DFT results

rhombohedral Sn2Hf3Se8 (R-3m) / HSE06 / calculated band gap: 0.71 eV
monoclinic NiW2P3 (C2/m) / HSE06 / calculated band gap: 0.00 eV
VMnNi2Sb2 (I-42d) / r2SCAN / calculated band gap: 0.00 eV
rhombohedral VMnBaF6 (R3) / PBE / calculated band gap: 1.24 eV
cubic MoHgF3 (Pm-3m) / r²SCAN+U / calculated band gap: 1.65 eV
cubic Co2LiS4 (Fd-3m) / r2SCAN / calculated band gap: 0.00 eV
tetragonal GaCuGeS4 (I-4) / HSE06 / calculated band gap: 2.76 eV
hexagonal NbRbBr3 (P63/mmc) / r2SCAN / calculated band gap: 1.35 eV
monoclinic SnNa2S3 (Cc) / HSE06 / calculated band gap: 2.91 eV
orthorhombic Na2TeO4 (Imma) / HSE06 / calculated band gap: 3.07 eV
Pb2HgCrO6 (P-1) / HSE06 / calculated band gap: 2.90 eV
orthorhombic Pt2HfTh (Pnma), no spin / r2SCAN / calculated band gap: 0.00 eV